| compound | system | functional | remark | result |
|---|---|---|---|---|
| bare CoSi2(111), ending in a Si-Co-Si trilayer | N atom (bonded to 2 C and Si, and to Si of the surface; one of 2 alike) of intact adsorbed SiH2(NMe2)2, coverage 0.91 per nm² | r2SCAN ΔSCF on r2SCAN+rVV10 geometries | its lab check passed, but had no case like this; partly dissociated, with a bond stretched by over 18% | N 1s core-level binding energy (CLBE, Fermi-level reference, aligned to one measured peak) 398.68 eV |
| amorphous SiO2 with a surface OH density of 4.1 nm⁻² | N atom (in C4H12N, which has no bond to the surface; bonded to 3 H and C; donating 2 H bonds to O) of reacted tBuNH2 (turned into C4H12N (with H from the slab, with no bond to the surface)), coverage 0.69 per nm² | HSE06 ΔSCF on r2SCAN+rVV10 geometries | its lab check passed, but had no case like this; one small patch, and a learned potential made the glass; the surface is metastable, as it has a lower form; other products may be lower | binding energy Eb of the nitrogen 1s level with respect to the vacuum level of the surface without adsorbates (calibrated to one measured line) 407.36 eV |
| β-Si3N4(0001) with 6.0 NH2 and 6.0 NH per nm² | N atom (in C4H12NSi; bonded to 2 C and Si) of the adsorbed product of the step N-H* + SiH2(NEt2)2 → N-SiH2(NEt2)* + HNEt2, coverage 0.67 per nm² | HSE06 ΔSCF on r2SCAN+rVV10 geometries | its lab check passed, but had no case like this; the product may have lower forms | binding energy Eb of the nitrogen 1s level with respect to the vacuum level of the surface without adsorbates (calibrated to one measured line) 402.55 eV; N 1s binding energy shift relative to the substrate peak 2.12 eV |
| (2×2)-O_hcp/Ru(0001) at θ_O = 0.25 | N atom (bonded to C and N, and to Ru of the surface) of intact adsorbed 1,2,4-triazole, coverage 0.99 per nm² | r2SCAN ΔSCF on r2SCAN+rVV10 geometries | its lab check passed, but had no case like this | N 1s core-level binding energy (CLBE, Fermi-level reference, aligned to one measured peak) 400.08 eV |
| clean surface of InGaZnO4 in the amorphous phase | N atom (bonded to 2 C and Sn, and to In of the surface) of intact adsorbed Sn(NMe2)4, coverage 0.86 per nm² | PBEsol ΔSCF on r2SCAN+rVV10 geometries | its lab check passed, but had no case like this; one small patch, and a learned potential made the glass | binding energy Eb of the nitrogen 1s level with respect to the vacuum level of the surface without adsorbates (calibrated to one measured line) 404.08 eV |
| AlN(10-10), with one NH2 on each top Al and one H on each top N | surface N atom (bonded to 2 H and Al, and to Hf of the adsorbate; 0.1 Å above the adsorbate-free surface's top heavy atom; one of 2 alike) beside intact adsorbed HfCl4, coverage 1.08 per nm² | r2SCAN ΔSCF on r2SCAN+rVV10 geometries | its lab check passed, but had no case like this | binding energy Eb of the nitrogen 1s level with respect to the vacuum level of the surface without adsorbates (calibrated to one measured line) 402.66 eV; N 1s binding energy shift relative to the substrate peak 1.80 eV; initial-state term of ΔEB(N 1s) relative to the substrate line 0.90 eV; relaxation contribution to the N 1s chemical shift with respect to the substrate peak 0.90 eV |
| Ir(111)-(2×2)-O (θ = 1/4, fcc sites) | N atom (bonded to N and O) of intact adsorbed N2O, coverage 0.98 per nm² | r2SCAN ΔSCF on r2SCAN+rVV10 geometries | at best metastable, as a reacted form is lower | N 1s core-level binding energy (CLBE, Fermi-level reference, aligned to one measured peak) 403.02 eV |
| hydroxyl-covered monoclinic HfO2(-111) with OH densities of 2.3 nm⁻² (terminal) and 2.3 nm⁻² (bridging) | N atom (in C6H18N3Zr; bonded to 2 C and Zr, and to Hf of the surface; one of 2 alike) of the adsorbed product of the step O-H* + Zr(NMe2)4 → O-Zr(NMe2)3* + HNMe2, coverage 0.76 per nm² | HSE06 ΔSCF on r2SCAN+rVV10 geometries | its lab check passed, but had no case like this; the product may have lower forms | binding energy Eb of the nitrogen 1s level with respect to the vacuum level of the surface without adsorbates (calibrated to one measured line) 403.13 eV |